Calculated properties

| Crystal | Symmetry | Functional | Result |
|---|---|---|---|
| Bi₅Au₂Sr₄ | P2/m | r2SCAN+rVV10 | Im ε_inter at ħω = 3 eV 6.8; Im ε_inter at ħω = 5 eV 6.8 |
| SnRh₂P | Pmmn | r²SCAN | Im ε_inter at ħω = 0.5 eV 24; Im ε_inter at ħω = 0.75 eV 17; Im ε_inter at ħω = 1 eV 24; Im ε_inter at ħω = 1.25 eV 29; Im ε_inter at ħω = 1.5 eV 23; Im ε_inter at ħω = 2 eV 18 |